First-principles data

According to r²SCAN+rVV10, a surface O atom (bonded to Ga, and to C of the adsorbate; 0.4 Å above the adsorbate-free surface's top heavy atom) beside intact adsorbed CO2 on clean amorphous InGaZnO₄ (adsorption density 0.86 nm⁻²) (remark: one small patch, and a learned potential made the glass; a bond of the surface opens) has a r(O-Ga) of 1.87 angstrom and a distance from surface O to the bonded C atom of the adsorbate of 1.30 angstrom. At the PBEsol + Boltzmann transport with electron-phonon scattering level, fluorite-type PtGa₂ (remark: the same calculation in r2SCAN missed its lab check) shows a resistivity due to electron-phonon scattering at 295 K of 11.0 μΩ·cm and an electron mean free path λ at 295 K, from the ρλ product and the phonon-limited resistivity of 7.38 nm. According to r²SCAN+rVV10, a hafnium-on-molybdenum substitution (HfMo) in 2H-MoSe₂ has a QTAIM charge of the Hf atom with the defect in the -1 charge state of 1.82 e and a QTAIM charge of the Hf atom with the defect in the -2 charge state of 1.79 e. According to optB88-vdW//rev-vdW-DF2, the reaction Cu(hfac)(vtms)* → Cu(CF3C(O)CC(CF3)O)(vtms)* + H* on Al-terminated θ-CuAl2(001) precovered with 15.9 Al per nm² (1.83 nm² cell, hfac: hexafluoroacetylacetonate, vtms: vinyltrimethylsilane, SiC5H12) (remark: the same calculation in rev-vdW-DF2 missed its lab check on clean surfaces' barriers; the barrier may be far too high, as the path may not begin at the reactant's lowest pose) has a transition-state energy relative to the gas-phase reactant of -0.58 eV. According to HSE06 on r²SCAN geometries, the Shockley partial with its Burgers vector at 90° to the dislocation line in GaAs [F4̄3m, no. 216] (Burgers vector 1/6⟨112⟩, line along ⟨110⟩, glide plane (111), core structure: glide set, with the single-period reconstruction, dipole array with cores 20 Å apart) (remark: not checked against measurements; the cell has little or no gap, so it may not be converged) has an average line energy of the As- and Ga-terminated dislocation cores, sum of core, elastic strain and fault terms of 0.619 eV/Å. According to B2GP-PLYP-D3(BJ)//ωB97X-D3(BJ), the gas-phase dissociation GeMe2I2 → GeMe2I + I (remark: not checked against measurements) has a bond dissociation energy (BDE) at 0 K of 2.95 eV. According to r²SCAN, the (101̄0) inversion domain boundary with the IDB* structure in CdS [P6₃mc, no. 186] (laterally displaced from the ideal geometry, in-plane biaxial strain ε = −2%, periodic faults 30 Å apart) (remark: not checked against measurements; a shift away from the gap comes only from the repetition) has a calculated band-gap shrinkage of -0.003 eV, a valence band edge shift with respect to the perfect crystal of 0.008 eV and a CBM shift relative to the perfect crystal of 0.011 eV. At the transition-state theory on rev-vdW-DF2//r²SCAN+rVV10 level, the reaction O-H* + EtI → O-C2H5* + HI (EtI = iodoethane) on amorphous SiO₂ surface with an OH density of 4.1 nm⁻² (10 Pa gas pressure, 1.45 nm² cell) (remark: this method missed its lab check on sticking probabilities; one patch of a glass that a learned potential made; the slab has a lower form) shows an Ea(from adsorbed state, 250 °C) in the Arrhenius rate law of 1.90 eV, a log10 of the forward rate constant from the adsorbed state (s⁻¹) at 250 °C of -5.4, a common logarithm of the rate coefficient for the reverse process (per second) at 250 °C of -0.7 and a log10 of the fraction of impinging molecules that react at 250 °C of -15.8.